DFT results

We ran PBEsol on tetragonal GeSi5 (space group #119) (external pressure of 1 GPa) and found that its lattice constant a is 3.855 Å, its lattice constant c is 16.33 Å, its density is 2.915 g/cm³, its mean distance to the nearest neighbour is 2.354 Å, its shortest distance from Ge to its first shell of neighbours is 2.380 Å and its longest distance from Ge to its first shell of neighbours is 2.380 Å.

When fluorite-type cobalt disilicide (space group #225) is calculated with LDA (remark: without LO-TO splitting), the highest zone-center phonon frequency is 348 cm⁻¹.

When orthorhombic TaMo intermetallic (space group #65) is calculated with PBE, the volume is 17 Å³ per atom.

We ran PET-OMAD-S (machine-learned potential) on tetragonal ordered Sn0.1Si0.4Ge0.5 (space group #82) and found that its formation energy is 0.0 eV per atom.